Ir5Mg2B2Ge [P4/mbm] by r²SCAN → mean density of states in a window of roughly ±0.4 eV centred on E_F 0.146 states/eV per atom
FeNb2 [I4/mmm] by HSE → calculated band-gap energy 0.00 eV
Zr2HfCo6Si6 [Fmmm] by HSE → calculated band-gap energy 0.00 eV
La2Mg6Ge3 (10-10) [P-62m], 7.1-Å-thick slab by r²SCAN → calculated band-gap energy 0.00 eV